compound; symmetry; theory; remark; theoretical energy band gap [eV]
BaEuO6Si2; P21, No. 4; r²SCAN; -; 0.52
La2CdSe4; I-42d; r2SCAN+rVV10; -; 1.62
RbGaSb2; Cc; HSE06; -; 1.53
Au4ClK5; R-3m, No. 166; HSE06; -; 0.99
Be4Ni3; P42/mnm, No. 136; r²SCAN; -; 0.00
LuPtPb; P-62m; r²SCAN; -; 0.00
ordered Mg0.5Hg0.25Zn0.25Po; Pmn21, No. 31; HSE06; -; 0.69
NaVCl3; Cmcm; r2SCAN+U; -; 3.09
Cs3AuPbGe3; Pmm2; r2SCAN+rVV10; -; 0.74
AgBaTe3Y; Cmcm, No. 63; HSE06; -; 1.32
O6Sr3Tm2; R-3c, No. 167; HSE06; 4f levels left out; 5.19
AuBiBr6; P-1, No. 2; r2SCAN+rVV10; -; 1.12